Simulation summary

Task: estimate the HSE result for MgI2 (Pbcn, orthorhombic).
Answer: calculated Eg^dir 3.15 eV

Q: What does r²SCAN+U give for NiBiAg2LiO5 (Cmcm, orthorhombic)?
A: The calculated Eg^dir is 0.37 eV.

Q: What does HSE give for GaCd2Si2As5 (C2, monoclinic)?
A: The calculated Eg^dir is 1.28 eV.

Q: What does HSE give for HgSrSe2 (Pmc2_1, orthorhombic)?
A: The calculated Eg^dir is 1.67 eV.

Q: What does HSE give for NaLiP2O6 (C222)?
A: The calculated Eg^dir is 7.14 eV and the calculated density is 2.28 g cm⁻³.

Q: What does HSE give for AuK2P (Cmcm, orthorhombic)?
A: The calculated Eg^dir is 1.49 eV.

Q: What does HSE give for PaBiBa2O6 (R-3, rhombohedral)?
A: The calculated Eg^dir is 4.14 eV.

Task: estimate the r²SCAN result for NaAlC2O6 (R-3c, rhombohedral).
Answer: calculated Eg^dir 6.12 eV

Q: What does HSE give for Sn2P2S6 (P1, triclinic)?
A: The calculated Eg^dir is 2.79 eV.

Q: What does HSE give for KPS3 (Immm)?
A: The calculated Eg^dir is 2.73 eV.

Task: estimate the HSE result for Rb2TeS2 (C2/c).
Answer: calculated Eg^dir 1.97 eV

Task: estimate the HSE result for Na3ScO2(N3)2 (C2/m).
Answer: calculated Eg^dir 5.11 eV